First-principles data

Crystal & Case & Method & Remark & Result \\
\hline
a-InZnO (In:Zn = 1:1) & Zn atom (bonded to 4 O; 2.85 Å from the defect) at interstitial H (charge -1; as a hydroxyl; nearest metals In at 2.2 Å, Zn at 2.3 Å, Zn at 2.3 Å, Zn at 2.5 Å and Zn at 2.8 Å) & HSE06 on r²SCAN geometries & such values missed their lab check; a learned potential made the glass; it may ionize in a larger cell; metals trap two of the electrons, and in HSE06 such forms are almost never as stable as charge +1 & quadrupole coupling C_Q of ⁶⁷Zn 21.4 MHz \\
amorphous mixed oxide of indium, gallium and zinc in the atomic proportions 1:2:1 & Zn atom (bonded to 4 O at 1.94 to 2.02 Å), undefected host, quenched structure no. 8 & r²SCAN with semicore states & such values missed their lab check; a learned potential made the glass & quadrupole coupling C_Q of ⁶⁷Zn 16.5 MHz \\
amorphous In-Ga-Zn oxide (In:Ga:Zn = 1:1:2) & Zn atom (bonded to 4 O; 3.94 Å from the defect) at interstitial H (charge -1; as H on metal; nearest metals Ga at 1.6 Å, In at 2.2 Å, Zn at 2.6 Å, Zn at 2.7 Å and Ga at 3.6 Å) & DFT (r2SCAN) & such values missed their lab check; a learned potential made the glass; usually not the lowest form at this charge; includes a lasting rearrangement of the glass & quadrupole coupling C_Q of ⁶⁷Zn -18.9 MHz; field-gradient asymmetry η 0.53 \\
amorphous In-Ga-Zn oxide (In:Ga:Zn = 3:2:1) & Zn atom (bonded to 4 O; to 5 O without the defect; 3.97 Å from the defect) at interstitial H (charge -1; as H on metal; nearest metals Zn at 1.7 Å, In at 1.8 Å, In at 2.6 Å, In at 3.3 Å and Ga at 3.7 Å) & DFT (r2SCAN) & such values missed their lab check; a learned potential made the glass; usually not the lowest form at this charge & quadrupole coupling C_Q of ⁶⁷Zn 47.0 MHz; field-gradient asymmetry η 0.55 \\
amorphous mixed oxide of indium, gallium and zinc in the atomic proportions 2:1:1 & Zn atom (bonded to 4 O; 3.97 Å from the defect) at an O vacancy (charge +2; the missing O was bonded to 3 In and 1 Ga; nearest metals In at 2.2 Å, In at 2.3 Å, Ga at 2.4 Å, In at 2.5 Å and In at 3.3 Å) & DFT (r2SCAN) & such values missed their lab check; a learned potential made the glass & quadrupole coupling C_Q of ⁶⁷Zn 25.6 MHz; field-gradient asymmetry η 0.16 \\
a-InZnO (In:Zn = 1:5) & Zn atom (bonded to 4 O; 3.77 Å from the defect) at interstitial H (charge -1; as H on metal; nearest metals Zn at 1.7 Å, Zn at 1.7 Å, Zn at 2.1 Å, Zn at 2.6 Å and In at 3.1 Å) & LAK on r²SCAN geometries & such values missed their lab check; a learned potential made the glass; usually not the lowest form at this charge & quadrupole coupling C_Q of ⁶⁷Zn 22.8 MHz \\
a-InZnO (In:Zn = 1:3) & Zn atom (bonded to 4 O; to 5 O without the defect; 3.95 Å from the defect) at an O vacancy (charge +2; the missing O was bonded to 4 Zn; nearest metals Zn at 1.9 Å, Zn at 2.1 Å, Zn at 2.4 Å, Zn at 2.9 Å and Zn at 2.9 Å) & LAK on r²SCAN geometries & such values missed their lab check; a learned potential made the glass & quadrupole coupling C_Q of ⁶⁷Zn 14.9 MHz \\
amorphous In-Ga-Zn oxide (In:Ga:Zn = 5:1:6) & Zn atom (bonded to 4 O; to 5 O without the defect; 3.68 Å from the defect) at an O vacancy (charge 0; the missing O was bonded to 4 Zn; nearest metals Zn at 1.6 Å, Zn at 1.6 Å, Zn at 1.7 Å, Zn at 2.1 Å and Ga at 3.5 Å) & HSE06 on r²SCAN geometries & such values missed their lab check; a learned potential made the glass & quadrupole coupling C_Q of ⁶⁷Zn -18.2 MHz \\
a-GaZnO (Ga:Zn = 1:5) & Zn atom (bonded to 4 O; 3.78 Å from the defect) at interstitial H (charge +1; as a hydroxyl; nearest metals Zn at 2.3 Å, Zn at 2.4 Å, Zn at 2.4 Å, Ga at 2.6 Å and Zn at 3.1 Å) & LAK on r²SCAN geometries & such values missed their lab check; a learned potential made the glass; includes a lasting rearrangement of the glass & quadrupole coupling C_Q of ⁶⁷Zn 21.9 MHz \\
amorphous mixed oxide of indium, gallium and zinc in the atomic proportions 1:3:6 & Zn atom (bonded to 4 O; 3.72 Å from the defect) at an O vacancy holding two H (charge 0; as two H on metals; the missing O was bonded to 3 In and 1 Zn; nearest metals Zn at 2.3 Å, In at 2.3 Å, In at 2.4 Å, In at 2.5 Å and In at 3.0 Å) & DFT (r2SCAN) & such values missed their lab check; a learned potential made the glass & quadrupole coupling C_Q of ⁶⁷Zn -23.1 MHz; field-gradient asymmetry η 0.69 \\
amorphous InGaZnO$_{4}$ quenched at 3 K/ps & Zn atom (bonded to 5 O; 2.54 Å from the defect) at interstitial H (charge +1; as a hydroxyl; nearest metals Ga at 2.2 Å, Zn at 2.4 Å, Zn at 2.4 Å, Zn at 2.5 Å and In at 2.7 Å) & HSE06 on r²SCAN geometries & such values missed their lab check; a learned potential made the glass & quadrupole coupling C_Q of ⁶⁷Zn -11.3 MHz \\
a-InZnO (In:Zn = 1:2) & Zn atom (bonded to 4 O at 1.91 to 2.00 Å), undefected host, quenched structure no. 3 & r²SCAN with semicore states & such values missed their lab check; a learned potential made the glass & quadrupole coupling C_Q of ⁶⁷Zn -18.6 MHz \\
amorphous In-Zn oxide (In:Zn = 2:1) & Zn atom (bonded to 4 O; to 5 O without the defect; 2.35 Å from the defect) at an O vacancy holding two H (charge 0; as two H on metals; the missing O was bonded to 1 In and 2 Zn; nearest metals Zn at 2.0 Å, In at 2.1 Å, Zn at 2.3 Å, In at 3.4 Å and In at 3.4 Å) & LAK on r²SCAN geometries & such values missed their lab check; a learned potential made the glass & quadrupole coupling C_Q of ⁶⁷Zn 36.5 MHz \\
a-GaZnO (Ga:Zn = 1:1) & Zn atom (bonded to 5 O; 3.63 Å from the defect) at an O vacancy (charge 0; the missing O was bonded to 1 Ga and 2 Zn; nearest metals Ga at 1.5 Å, Zn at 1.6 Å, Zn at 1.7 Å, Zn at 3.5 Å and Zn at 3.6 Å) & LAK on r²SCAN geometries & such values missed their lab check; a learned potential made the glass & quadrupole coupling C_Q of ⁶⁷Zn -17.4 MHz \\
a-InZnO (In:Zn = 5:1) & Zn atom (bonded to 4 O at 1.89 to 2.15 Å), undefected host, quenched structure no. 5 & LAK on r²SCAN geometries & such values missed their lab check; a learned potential made the glass & quadrupole coupling C_Q of ⁶⁷Zn 24.0 MHz \\
amorphous Ga-Zn oxide (Ga:Zn = 5:1) & Zn atom (bonded to 5 O; 3.68 Å from the defect) at interstitial H (charge +1; as a hydroxyl; nearest metals Ga at 2.4 Å, Ga at 2.5 Å, Ga at 2.5 Å, Zn at 3.0 Å and Ga at 3.1 Å) & HSE06 on r²SCAN geometries & such values missed their lab check; a learned potential made the glass & quadrupole coupling C_Q of ⁶⁷Zn 16.1 MHz \\
amorphous mixed oxide of indium, gallium and zinc in the atomic proportions 1:1:4 & Zn atom (bonded to 4 O; 3.42 Å from the defect) at an O vacancy holding one H (charge +1; as H on metal; the missing O was bonded to 1 In and 2 Zn; nearest metals Zn at 1.7 Å, Zn at 1.7 Å, Zn at 2.8 Å, In at 3.0 Å and In at 3.3 Å) & LAK on r²SCAN geometries & such values missed their lab check; a learned potential made the glass; includes a lasting rearrangement of the glass & quadrupole coupling C_Q of ⁶⁷Zn 16.8 MHz \\
amorphous mixed oxide of indium, gallium and zinc in the atomic proportions 2:1:3 & Zn atom (bonded to 4 O; to 5 O without the defect; 2.00 Å from the defect) at an O vacancy holding one H (charge -1; as H on metal; the missing O was bonded to 1 In and 3 Zn; nearest metals In at 1.6 Å, Zn at 2.0 Å, Zn at 2.0 Å, Zn at 2.2 Å and Zn at 3.1 Å) & LAK on r²SCAN geometries & such values missed their lab check; a learned potential made the glass; it may ionize in a larger cell; metals trap two of the electrons, and in HSE06 such forms are almost never as stable as charge +1 & quadrupole coupling C_Q of ⁶⁷Zn -21.5 MHz \\
amorphous Ga-Zn oxide (Ga:Zn = 1:2) & Zn atom (bonded to 4 O; 3.54 Å from the defect) at interstitial H (charge -1; as H on metal; nearest metals Zn at 1.6 Å, Zn at 1.8 Å, Ga at 3.2 Å, Ga at 3.4 Å and Zn at 3.5 Å) & HSE06 on r²SCAN geometries & such values missed their lab check; a learned potential made the glass; usually not the lowest form at this charge; includes a lasting rearrangement of the glass & quadrupole coupling C_Q of ⁶⁷Zn 21.6 MHz \\
amorphous Ga-Zn oxide (Ga:Zn = 2:1) & Zn atom (bonded to 4 O at 1.87 to 2.04 Å), defect-free, quenched sample 6 & LAK on r²SCAN geometries & such values missed their lab check; a learned potential made the glass & quadrupole coupling C_Q of ⁶⁷Zn -22.5 MHz \\
amorphous mixed oxide of indium, gallium and zinc in the atomic proportions 3:1:2 & Zn atom (neighbours O at 1.91, 1.95 and 2.07 Å; H at 1.65 Å; nearest metal Zn at 2.72 Å; 1.65 Å from the defect) at an O vacancy with one H 2.8 Å away (charge -1; as H on metal; the missing O was bonded to 2 In, 1 Ga and 1 Zn; the metals nearest to the vacant site are In at 1.5 Å, In at 2.1 Å, Zn at 2.2 Å, Ga at 2.2 Å and Ga at 3.4 Å) & HSE06 on r²SCAN geometries & such values missed their lab check; a learned potential made the glass; metals trap two of the electrons, and in HSE06 such forms are almost never as stable as charge +1 & quadrupole coupling C_Q of ⁶⁷Zn 27.8 MHz; field-gradient asymmetry η 0.27 \\
amorphous mixed oxide of indium, gallium and zinc in the atomic proportions 2:1:2 & Zn atom (bonded to 4 O; 3.94 Å from the defect) at an O vacancy holding one H (charge -1; as H on metal; the missing O was bonded to 1 In, 1 Ga and 1 Zn; nearest metals Ga at 1.5 Å, Zn at 1.9 Å, In at 2.0 Å, Zn at 3.4 Å and Zn at 3.7 Å) & LAK on r²SCAN geometries & such values missed their lab check; a learned potential made the glass; it may ionize in a larger cell; metals trap two of the electrons, and in HSE06 such forms are almost never as stable as charge +1 & quadrupole coupling C_Q of ⁶⁷Zn -24.4 MHz \\
amorphous mixed oxide of indium, gallium and zinc in the atomic proportions 1:4:1 & Zn atom (bonded to 4 O; 3.50 Å from the defect) at interstitial H (charge +1; as a hydroxyl; nearest metals Ga at 2.3 Å, Ga at 2.4 Å, Ga at 2.7 Å, Ga at 3.0 Å and Ga at 3.0 Å) & HSE06 on r²SCAN geometries & such values missed their lab check; a learned potential made the glass & quadrupole coupling C_Q of ⁶⁷Zn -21.8 MHz \\